Computed values

Task: estimate the DFT (r2SCAN) result for ZrFe5Si3 (P4/mmm).
Answer: maximum on-site magnetic moment 2.57 μB, saturation magnetic polarisation Js 0.00 T, magnitude of the spin polarisation of the Fermi-level density of states 0.00 % and lowest energy among non-FM spin configurations, referenced to FM -6 meV per magnetic atom

Q: What does DFT (r2SCAN) give for AlFe8Sc3 (No. 156)?
A: The maximum on-site magnetic moment is 2.54 μB, the saturation magnetic polarisation Js is 0.00 T, the magnitude of the spin polarisation of the Fermi-level density of states is 0.00 % and the lowest energy among non-FM spin configurations, referenced to FM is -5 meV per magnetic atom.

Task: estimate the DFT (r2SCAN) result for MnCrSb2 (No. 164).
Answer: maximum on-site magnetic moment 3.95 μB, saturation magnetic polarisation Js 0.95 T, magnitude of the spin polarisation of the Fermi-level density of states 64 % and lowest energy among non-FM spin configurations, referenced to FM 53 meV per magnetic atom

Task: estimate the DFT (r2SCAN) result for Ni2PrCaO6 (No. 11) (remark: 4f moments left out).
Answer: maximum on-site magnetic moment 0.63 μB, saturation magnetic polarisation Js 0.11 T, magnitude of the spin polarisation of the Fermi-level density of states 100 % and lowest energy among non-FM spin configurations, referenced to FM 24 meV per magnetic atom

Q: What does DFT (r2SCAN) give for LaMg2Ni9 (R-3m)?
A: The maximum on-site magnetic moment is 0.45 μB, the saturation magnetic polarisation Js is 0.23 T, the magnitude of the spin polarisation of the Fermi-level density of states is 50 % and the lowest energy among non-FM spin configurations, referenced to FM is 12 meV per magnetic atom.

Task: estimate the DFT (r2SCAN) result for VZr2N3 (No. 71).
Answer: maximum on-site magnetic moment 1.81 μB, saturation magnetic polarisation Js 0.00 T, magnitude of the spin polarisation of the Fermi-level density of states 0.00 % and lowest energy among non-FM spin configurations, referenced to FM -16 meV per magnetic atom

Q: What does BEEF-vdW give for FeMoP (No. 62) (remark: the magnetic order is undecided)?
A: The maximum on-site magnetic moment is 0.19 μB, the saturation magnetic polarisation Js is 0.00 T, the magnitude of the spin polarisation of the Fermi-level density of states is 0.00 % and the lowest energy among non-FM spin configurations, referenced to FM is -1 meV per magnetic atom.

Q: What does r2SCAN+U give for FeNb2O6 (Pbcn) (remark: the magnetic order is undecided)?
A: The maximum on-site magnetic moment is 3.48 μB, the saturation magnetic polarisation Js is 0.00 T and the lowest energy among non-FM spin configurations, referenced to FM is 0.0 meV per magnetic atom.
In experiments on it, the ordered moment is 3.87 μB (for Fe, 4.2 K).